Calculated properties

With ωB97M-V//PBE0-D3(BJ), we obtain for the gas-phase reaction GeH4 + NH3 → GeH3(NH2) + H2 (remark: not checked against measurements; the barrier from the reactants' complex may be much higher) an enthalpy of activation at 298 K (one step, relative to separated reactants) of 212.7 kJ mol⁻¹, a Gibbs free energy of activation at 298 K and 1 bar (one step, relative to separated reactants) of 250 kJ mol⁻¹, a Gibbs free energy of activation at 500 K and 1 bar (one step, relative to separated reactants) of 275 kJ mol⁻¹ and a Gibbs free energy of activation at 700 K and 1 bar (one step, relative to separated reactants) of 300 kJ mol⁻¹.
Calculations on the reaction HfCp(NMe2)3 → Hf(C5H5)(NMe2)2* + NMe2* (HfCp(NMe2)3 = (cyclopentadienyl)tris(dimethylamido)hafnium) at a full inhibitor layer of 3-hexyne (bound by hexyne → C6H9* + ½ H2; 2.7 per nm²), less one molecule per cell, on clean Cu(111) (1.48 nm² of surface per supercell) with optB88-vdW//r2SCAN+rVV10 (remark: not checked against measurements; an unconfirmed saddle; the inhibitors move aside, over an unknown barrier) yield an apparent barrier (transition state vs. separated reactants) of 0.97 eV, an activation energy Ea referenced to the adsorbed state of 2.16 eV and a transition-state energy difference between the inhibited and uninhibited surfaces (inhibited − uninhibited, each at its best site) of 1.37 eV.
Calculations on an isolated pair of neutral He and Cs atoms (lowest electronic state found, relative to the separate atoms) with scalar-relativistic r2SCAN (remark: not checked against measurements) yield an E_int at R = 0.8 Å of 70.92 eV, an E_int at R = 0.9 Å of 47.71 eV, an E_int at R = 1 Å of 33.27 eV, an E_int at R = 1.1 Å of 23.88 eV, an E_int at R = 1.2 Å of 17.47 eV and an E_int at R = 1.3 Å of 12.88 eV.
With r2SCAN with HSE06 band edges, we obtain for the Au interstitial (Au_i) in B-tantalum(V) oxide (under the most favourable growth conditions for the dopant, Δμ_Au = 0 eV relative to the elemental phase) (remark: a lower state may be missing; not checked against measurements) a formation energy at the VBM for charge state +3 of -2.92 eV, a formation energy at the VBM for charge state +2 of -0.92 eV, a formation energy at the VBM for charge state +1 of 0.58 eV and a defect formation energy at mid-gap of 2.95 eV.
With r2SCAN+rVV10, we obtain for a free-standing (101) film of 2 cation layers cut from tetragonal (P42/nmc) HfO2 (indexed on a 3.6 × 3.6 × 5.2 Å cell, with 4 × (O replaced by 2 F) on each face per 45 Å² cell) (remark: not checked against measurements; the film left that phase as it relaxed, and what it became depends on the search; the phase may yet survive in DFT) a mean bond length of F bound to 2 cations (inside the film) of 2.18 Å, a mean Bader charge of F bound to 2 cations (inside the film) of -0.79 e, a mean bond length of F bound to 4 cations (inside the film) of 2.37 Å and a mean Bader charge of F bound to 4 cations (inside the film) of -0.80 e.
Calculations on Cu3Sn [P63/mmc] with r2SCAN + spin-orbit coupling (remark: not checked against measurements) yield a total Fermi surface area, summed over both spins of 30.7 Å⁻², an average Fermi velocity of 10.8 ×10⁵ m/s and an electronic density of states at the Fermi energy, N(EF) of 0.251 states/(eV atom).
With ωB97M-V/C-PCM//B3LYP-D4, we obtain for water attack on cluster-modeled SiGe (Si(OH)3-GeH3) with Si-Ge bond rupture in aqueous solution (model with 3 extra explicit waters, reacting associatively in pure water) (remark: this method missed its lab check; in ωB97M-V/SMD it lies below a neighboring minimum, so is no barrier from that side) a ΔG‡(TS1) vs. separated reactants (Si–O formation, 25 °C) of 52.9 kJ mol⁻¹ and a Gibbs free energy of TS3 (H transfer) relative to the separated reactants at 25 °C of 45.9 kJ mol⁻¹.
With r2SCAN ΔSCF on r2SCAN+rVV10 geometries, we obtain for a surface Si atom (bonded to 3 Si, and to F of the adsorbate; 0.3 Å below the adsorbate-free surface's top heavy atom; one of 3 alike) beside reacted ClF3 (split into Cl (on Si) and 3 × F (on Si)) on bare Si(100) in the p(2×2) buckled-dimer reconstruction (surface concentration Γ = 0.85 nm⁻²) (remark: other products may be lower) an EB(Si 2p3/2) (adsorbate-free surface E_vac = 0, calibrated to one experimental line) of 105.44 eV, a Si 2p3/2 chemical shift referenced to the substrate's own Si 2p3/2 line of 1.20 eV, a Si 2p3/2 initial-state shift vs. the substrate line of 0.78 eV and a final-state contribution to the Si 2p3/2 core-level shift relative to the substrate peak of 0.42 eV.
Calculations on the reaction step from WO2Cl2* and AlH3* to AlH3Cl* and WO2Cl* on the W(110) facet with harmonic transition-state theory on r2SCAN+rVV10//rev-vdW-DF2 (remark: the same calculation in rev-vdW-DF2 missed its lab check on barriers; a pose with a barely broken bond is lower) yield a log₁₀(k1/s⁻¹), forward step, per site with θ = 1 for each adsorbed reactant, T = 200 °C of -0.1, a log₁₀(k1/s⁻¹), forward step, per site with θ = 1 for each adsorbed reactant, T = 300 °C of 2.1 and a log₁₀(k1/s⁻¹), forward step, per site with θ = 1 for each adsorbed reactant, T = 400 °C of 3.6.
Calculations on the Pd interstitial (Pd_i) in 3C-carborundum [#216] with HSE06 hybrid DFT (remark: a lower state may be missing; this method missed its lab check on levels) yield a zero-phonon energy for electron capture at a centre of charge +1 of 1.34 eV, a Franck–Condon shift for electron capture at charge +1 of 0.60 eV, a mean phonon energy of the q → q − 1 electron-capture transition with q = +1 of 56 meV, a classical electron capture barrier ΔEb (initial charge +1) of 0.23 eV, a free-to-bound emission peak (radiative electron capture, initial q = +1) of 0.75 eV and a photoluminescence linewidth at 300 K for recombination of a conduction-band electron with the defect in charge state +1 of 0.48 eV.
Calculations on a surface F atom (bonded to 2 Zr; 0.6 Å below the surface's top heavy atom; one of 4 alike) of (001) facet of monoclinic-phase ZrO2, fluorinated to 7.5 bridging F per nm² with r2SCAN+rVV10 yield a d_min(F–Zr) of 2.14 angstrom and a maximum bond distance r_max(F–Zr) of 2.15 angstrom.
With r2SCAN+rVV10, we obtain for the band of the O-H stretch of OH bonded to Hf and Si (one mode per cell) at the reacting site after the step Hf-O-H* + SiCl4 → Hf-O-SiCl3* + HCl (earlier: HfCl4 binds at O-H and loses Cl as HCl, then H2O replaces the grafted group's Cl with OH, releasing HCl (three times)) on α-cristobalite SiO2(101) surface with 4.9 single silanol groups per nm² (computational cell 1.6 nm² in area) (remark: such values missed their lab check in r2SCAN+rVV10; the product may have lower forms) a band position (harmonic approximation) of 3702 1/cm, an anharmonic vibrational frequency in the Morse approximation of 3512 1/cm and an ω_harm (D in place of H) of 2695 1/cm.